Simulation summary

An Ag-for-In substitution in Hf2Nb2In (space group I4/mmm) (1-in-5 replacement) was studied in r²SCAN+rVV10+SOC, where its DOS within ~0.4 eV of EF equals 0.874 states/eV per atom. Within HSEsol, an Ag-for-vanadium substitution (12-fold site) in V5S4 (space group I4/m) (1-in-15 replacement) is found to have a DOS within ~0.4 eV of EF of 0.414 states/eV per atom.